{"formula": "Y2PdAl8(100) surface", "sg": "P4/mmm, tetragonal", "case": "terminated by Y2PdAl3 over 5 Al", "xc": "r²SCAN", "work function [eV]": 3.62}
{"formula": "HfCr2", "sg": "Fd-3m", "case": "(100) surface, ending in half a plane of Cr over Hf", "xc": "r²SCAN", "work function [eV]": 3.97}
{"formula": "NdAgPb(10-12) surface", "sg": "P6_3mc, hexagonal", "case": "terminated by Pb over Ag and 2 Nd", "xc": "r²SCAN", "work function [eV]": 3.78}
{"formula": "LaRh2Si2N", "sg": "I4/mmm", "case": "(001) surface, ending in LaN over Si", "xc": "r²SCAN", "work function [eV]": 2.14}
{"formula": "LaCu(101) surface", "sg": "Pnma, orthorhombic", "case": "terminated by La over La and Cu", "xc": "r²SCAN", "work function [eV]": 2.37}
{"formula": "monoclinic FeGe(31-2) surface", "case": "terminated by FeGe2 over 2 Fe", "xc": "r²SCAN", "work function [eV]": 4.58}
{"formula": "LuBiO2(0001) surface", "sg": "R-3m, rhombohedral", "case": "terminated by Bi over O", "xc": "r²SCAN", "work function [eV]": 3.55}
{"formula": "YMg5Rh(010) surface", "sg": "Cmcm, orthorhombic", "case": "terminated by a half layer of Mg over 2 Mg and Y", "xc": "r²SCAN", "work function [eV]": 3.36}
{"formula": "FeSnOS", "sg": "P4/nmm", "case": "(001) surface, ending in Fe over 2 O", "xc": "r²SCAN", "work function [eV]": 4.06}
{"formula": "MnCuAs(001) surface", "sg": "Pnma, orthorhombic", "case": "terminated by Mn over As", "xc": "r²SCAN", "work function [eV]": 3.67}
{"formula": "Pd5SnP(112) surface", "sg": "P4/mmm, tetragonal", "case": "terminated by 2 Pd over PdSnP", "xc": "r²SCAN", "work function [eV]": 4.77}
{"formula": "SrPt5", "sg": "P6/mmm", "case": "(0001) surface, ending in SrPt2 over 3 Pt", "xc": "r²SCAN", "work function [eV]": 4.26}
{"formula": "MnIn4SnS8(10-11) surface", "sg": "R3m, rhombohedral", "case": "terminated by In over In and 4 S", "xc": "r²SCAN", "work function [eV]": 4.47}
{"formula": "Sr4Ir6O19(111) surface", "sg": "I23, cubic", "case": "terminated by 3 O over 6 O", "xc": "r²SCAN", "work function [eV]": 5.68}
{"formula": "NbCoRuZn(100) surface", "sg": "F-43m, cubic", "case": "terminated by a half layer of NbZn over CoRu", "xc": "r²SCAN", "work function [eV]": 3.77}
{"formula": "CeIr2Si2", "sg": "I4/mmm", "case": "(101) surface, ending in half a plane of Ce over Ir", "xc": "r²SCAN", "work function [eV]": 2.67}